Calculations on ordered Ta0.875Nb0.125C [C2/m, monoclinic] ((001) in-plane biaxial strain of +2%, no out-of-plane cell relaxation) with r2SCAN+D3(BJ) yield a density of states within about 0.4 eV of the Fermi level of 0.324 states/eV per atom.
With DFT (LDA), we obtain for ordered TiMoS1.5Se2.5 [P3m1, trigonal] (at the lattice parameters of W2Mo2S3Se5) a density of states within about 0.4 eV of the Fermi level of 0.323 states/eV per atom.
With MS2, we obtain for Cu2In2HfSnO8 [Imm2] a density of states within about 0.4 eV of the Fermi level of 0.208 states/eV per atom, a spin polarisation near the Fermi level of -70.99 % and a largest spin moment on one atom of 0.209 μB.
With DFT-PBE, we obtain for RuCoIrTiSi8 [Pmm2, orthorhombic] a density of states within about 0.4 eV of the Fermi level of 0.275 states/eV per atom.
With RPBE, we obtain for WMo7N8 [Cm] a density of states within about 0.4 eV of the Fermi level of 0.403 states/eV per atom.
With DFT-PBEsol, we obtain for MnFe2Ni9 [P4/mmm] (-0.5% biaxial strain in the (001) plane) a density of states within about 0.4 eV of the Fermi level of 0.850 states/eV per atom, a spin polarisation near the Fermi level of -33.65 %, a largest spin moment on one atom of 3.201 μB, an energy relative to the unstrained cell of 0.451 meV/atom and a mean in-plane stress, positive in tension of -1.389 GPa.
Calculations on Mo3ReS8 [Imm2, orthorhombic] with GFN1-xTB (tight binding) yield a density of states within about 0.4 eV of the Fermi level of 0.238 states/eV per atom.
With DFT-r2SCAN, we obtain for Sn5SbAs6 [Cm] a density of states within about 0.4 eV of the Fermi level of 0.359 states/eV per atom.